First-principles data

[optPBE-vdW] platinum zinc silicide (Pt7ZnSi2) (#139), (100) slab, 7.9 Å thick film: WF = 5.28 eV
[PBEsol+U+SOC] TbNiAl2 (Cmcm), (001) surface, 6.8 Å film: WF = 3.92 eV